Within r2SCAN on HSE06 geometries, As on Al's site in wurtzite AlN in P63mc (charge -3, spin 1/2, about C1 symmetry, nucleus: As with 1 N at 2.01 Å and 2 Al at 2.52 to 2.58 Å, part of the defect and with the most spin) (remark: this charge is never the stable one) is found to have a quadrupole coupling eQVzz/h of ⁷⁵As of -324 MHz and a net spin on the atom (in its Voronoi cell) of 0.444 electrons. Within DD-PBE0 on HSE06 geometries, $\mathrm{V_{Ga}}$ in ZB gallium monoarsenide (charge 0, spin 3/2, about C3v symmetry, nucleus: As with 4 Ga at 2.45 to 2.47 Å, 6.9 Å from the atom with the most spin, mean of 6 alike) is found to have a quadrupole coupling eQVzz/h of ⁷⁵As of 13.1 MHz and a net spin on the atom (in its Voronoi cell) of 0.045 electrons. Within PBEsol on HSE06 geometries, a nearest-neighbor $\mathrm{P_{Si}}$–$\mathrm{As_{Si}}$ pair in alpha-quartz silicon(IV) oxide (charge -1, spin 1/2, about C1 symmetry, nucleus: As with 3 O at 1.82 to 2.07 Å, part of the defect and with the most spin) (remark: this charge is never the stable one) is found to have a quadrupole coupling eQVzz/h of ⁷⁵As of -236 MHz and a net spin on the atom (in its Voronoi cell) of 0.646 electrons.